Compound	Case	Functional	Remark	Result
α-cristobalite SiO2(101) with 4.9 single silanols per nm²	etch step (*O)3Ti(OH) + HF(g) + H2O(g) → (*O)3TiF + H2O(g) + H2O(g) (HF replacing OH, with H2O as the proton's relay; Ti in place of the reacting Si atom), 1.63 nm² cell	HSE06-D3(BJ)//r²SCAN+rVV10 with a CCSD(T) cluster correction	not checked against measurements; a lower adsorbed state, with the proton already passed, may exist	combined adsorption energy E_ads of both molecules in the pre-reaction complex (negative if favourable) -1.35 eV
β-Si₃N₄(0001) bearing 6.0 NH₂ groups and 6.0 NH groups per nm²	reaction N-BCl2* + NH3 + NH3 → N-BCl(NH2)* + NH3·HCl (co-reactant's ligand exchange; following N-H* + BCl3 → N-BCl2* + HCl; the grafted B is bonded to one NH of the surface), 1.50 nm² cell	rev-vdW-DF2//r²SCAN+rVV10	not checked against measurements	ΔE_coads, both molecules before reaction, negative means bound -1.25 eV; energy of the adsorbed products relative to the separated reactants, before desorption -1.40 eV
fluorinated rutile TiO2(110), with 5.2 terminal F and 5.2 bridging F per nm²	etch step *TiF2 + *O + HF(g) + HF(g) → *TiF2-F + *O-H + HF(g) (HF splitting its H-F bond over TiF2 and O, with a second HF as the proton's relay), at a site where one Ti atom starts bonded to O at 1.86, O at 1.90, O at 1.90, O at 2.02, F at 1.97, F at 1.97 Å, 1.15 nm² cell	r²SCAN+rVV10	not checked against measurements; sensitive to the slab's thickness; the surface is metastable, as it has a lower form	combined adsorption energy of the two reactant molecules before reaction (negative = exothermic) -0.69 eV; ΔE_rxn (separated reactants → separated products) 0.43 eV; ΔE from separated reactants to adsorbed products, prior to desorption 0.01 eV
Si(100)-(2×1) surface with one NH₂ and one H per dimer (all NH₂ on the same side of the dimer row)	etch step (*Si)2(*SiH)Si(NH2) + HF(g) + H2O(g) → (*Si)2(*SiH)SiF + H2O(g) + NH3(g) (HF replacing NH2, with H2O as the proton's relay), 1.18 nm² cell	r²SCAN+rVV10	not checked against measurements	combined adsorption energy E_ads of both molecules in the pre-reaction complex (negative if favourable) -1.44 eV; ΔE (separated reactants → separated products) -0.84 eV; reaction energy before product desorption (relative to isolated reactants) -1.60 eV; ΔE_des for removal of both gas-phase products 0.76 eV